Calculated properties

compound & symmetry & functional & theoretical band gap E$_g$ [eV] & measured \\
\hline
cubic PbBiO$_3$ (lead bismuth oxide) & Pm$\bar{3}$m & r2SCAN & 0.00 & - \\
monoclinic BaSrTi$_2$O$_6$ (barium strontium titanium oxide) & Cm & HSEsol & 3.71 & Ba0.5Sr0.5TiO3 (alloy, Pm-3m): optical gap = 3.05 eV (film, spin-coated at 5500 rpm on Si(100), annealed 850 C, reflectance Tauc plot) \\